Relaxed structures from a DFT study of one O atom on free-standing monolayer h-BN with a four-atom hole (one B and its three neighbours)

They can include metastable forms, forms that only their symmetry keeps from distorting, and reference structures, such as a clean host or a free molecule. Many lattices were held, and may come from another functional. Learned potentials proposed many of the starting structures, and made any amorphous part.

A sheet (35 B, 33 N and 1 O atoms), relaxed in r2SCAN+rVV10:
69
Lattice="14.9898 0 0 -7.4949 12.9816 0 0 0 14" pbc="T T F"
B 2.414 0.01 6.995
B 4.951 0.023 7.004
B 7.483 0.014 7.007
N 12.736 1.301 7.009
N 10.065 1.431 7.012
N 2.326 1.456 7.003
N 4.931 1.463 7.009
N 7.493 1.455 7.013
B -0.992 2.135 7.007
B 11.383 2.082 7.011
B 1.019 2.191 7.005
B 3.64 2.168 7.008
B 6.215 2.171 7.013
B 8.778 2.156 7.014
N 11.288 3.549 7.012
N -1.225 3.583 7.007
N 1.209 3.626 7.005
N 3.705 3.611 7.01
N 6.229 3.614 7.016
N 8.755 3.599 7.016
B -2.48 4.302 7.008
B 2.463 4.338 7.005
B 4.97 4.332 7.012
B 7.491 4.329 7.016
B 10.016 4.301 7.014
B -0.019 4.367 7.003
N -2.514 5.761 7.004
N -0.028 5.799 6.998
N 2.471 5.785 7.001
N 4.976 5.781 7.01
N 7.479 5.779 7.015
N 9.981 5.764 7.011
B -1.281 6.51 6.999
B 1.223 6.512 6.997
B 3.723 6.504 7.004
B 6.228 6.51 7.011
B 8.722 6.513 7.011
B 11.224 6.493 7.005
N -3.787 7.947 7
N 3.72 7.949 7.001
N -1.289 7.954 6.996
N 1.215 7.952 6.995
N 6.22 7.966 7.009
N 8.693 7.978 7.007
B -2.541 8.677 6.997
B -0.037 8.675 6.995
B 2.467 8.665 6.998
B 4.97 8.678 7.005
B 7.437 8.744 7.006
B 9.95 8.681 7
N -5.054 10.128 6.994
N -2.546 10.124 6.997
N -0.039 10.119 6.997
N 2.459 10.105 7
N 4.959 10.12 7.005
N 7.397 10.238 7.002
B -3.8 10.847 6.995
B -1.291 10.843 6.999
B 1.216 10.835 7
B 3.703 10.813 7.004
B 8.693 10.885 6.993
B 6.107 11.002 7.005
O -6.244 12.258 6.983
N -3.804 12.294 6.997
N -1.281 12.287 7.004
N 1.248 12.277 7.005
N 3.78 12.25 7.008
B 5.149 12.773 7.007
B 2.529 12.978 7.008
